DFT results

monoclinic hafnium oxide, interstitial fluorine atom next to substitutional fluorine on the oxygen site, charge state -1, total spin 1/2, O site with CN = 3 (avg. O–Hf 2.08 Å), point group ≈ C1
functional: PBEsol on HSE06 geometries
net spin on all the F atoms: 0.01 electrons
net spin on all the Hf atoms: 0.64 electrons
net spin on all the O atoms: 0.35 electrons